formula; symmetry; theory; result
Tl₂(C₂H₂O₄)(C₂O₄); P2₁/c; r²SCAN+rVV10; "average net Bader charge per Tl atom 0.86 e; average net Bader charge per H atom 0.67 e; average net Bader charge per C atom 1.75 e; average net Bader charge per O atom -1.26 e"
MgPd₄P₂; Cmmm; r2SCAN; "average net Bader charge per Mg atom 1.65 e; average net Bader charge per Pd atom -0.33 e; average net Bader charge per P atom -0.16 e"